Calculated properties

| crystal | space group | theory | result |
|---|---|---|---|
| Ga4ZnSe5 | Cmcm | HSE06+D3 | calculated VBM–CBM gap 1.48 eV |
| CuAlTe2 | I-42d | PBEsol, with the gap widened to HSE06's | electronic dielectric constant with a scissor shift to the HSE06 band gap 8.2; total (electronic + ionic) dielectric constant with the gap shifted to that of HSE06 9.5 |
| AlS2 | P-3m1 | rev-vdW-DF2 | heat of formation -0.73 eV per atom |
| GeSi5 | I-4m2 | r2SCAN+rVV10 | net magnetic moment μ 0.00 μ_B/atom |